Calculated properties

## tetragonal Ti<sub>2</sub>VMo<sub>5</sub> (space group I4/mmm, No. 139)
hybrid DFT (HSE06) results
N(E) within ~0.4 eV of E<sub>F</sub>: 0.894 states/eV per atom

## orthorhombic YRh<sub>2</sub>NiSi<sub>2</sub> (space group Imma, No. 74), platinum on the nickel site, 1 of 6 replaced
r²SCAN-L results
N(E) within ~0.4 eV of E<sub>F</sub>: 0.398 states/eV per atom

## tetragonal LaPd<sub>6</sub>Bi (space group P4/mmm, No. 123), neutral vacant lanthanum site, 32 atoms per supercell
hybrid DFT (HSE06) results
N(E) within ~0.4 eV of E<sub>F</sub>: 0.288 states/eV per atom

## tetragonal Au<sub>2</sub>Zn<sub>2</sub>In (space group I4/mmm, No. 139)
hybrid DFT (HSE06) results
N(E) within ~0.4 eV of E<sub>F</sub>: 0.278 states/eV per atom